Compound  System  Functional  Remark  Common logarithm of the forward reaction rate coefficient (per second, from the adsorbed state) at 400 °C
amorphous SiO2 with 4.1 OH per nm²  reaction O-[C8H11O2Si]* + MoO2Cl2 → O-MoOCl2(O[C8H11O2Si])* at a full inhibitor layer of trimethoxy(phenyl)silane (bound by SiPh(OMe)3 + H* → SiC8H11O2* + CH4O; 2.1 per nm²), 1.45 nm² cell, gas at 10 Pa  transition-state theory on HSE06-D3(BJ)//r²SCAN+rVV10  not checked against measurements; one patch of a glass that a learned potential made; the slab has a lower form; with estimated vibrations  2.2